| Formula | Symmetry | Case | Theory | Remark | Substitutional energy [eV] |
|---|---|---|---|---|---|
| Sn₂Zn | I4/mcm | Mg dopant on a Zn site, substitution level 1/8 | DFT-PBEsol | - | -0.3 |
| tantalum disilicide | P3₂12 | vanadium dopant on a Si site, substitution level 1/18 | SevenNet-0 (machine-learned potential) | - | 0.5 |
| Sc3IrO | Cmcm | S substituting for O, 1 in 6 | DFT-HSE06 | - | 3.0 |
| Al₃V₁₂Ge | Pmmm | Zn dopant on an Al site (site 2 of 2), substitution level 1/6 | DFT-PBEsol | - | 0.7 |
| chalcopyrite copper aluminum diselenide | - | Br dopant on a Se site, substitution level 1/16 | optB88-vdW | doubtful: it includes the strain energy of another functional's geometry | 1.6 |
| beta′-MoO3 | P21/c | Na substituting for Mo (6-fold site), 1 in 8 | WC | doubtful: it includes the strain energy of another functional's geometry | 11.3 |
| Ba2GaSn6 | Fm-3m | Al substituting for Ga, 1 in 4 | vdW-DF-cx | doubtful: it includes the strain energy of another functional's geometry | 0.1 |
| Ga₈PAs₇ | I4̄2m | Pb dopant on a Ga site (next to 3 As and 1 P), substitution level 1/16 | PET-OMAD-S (machine-learned potential) | - | 1.6 |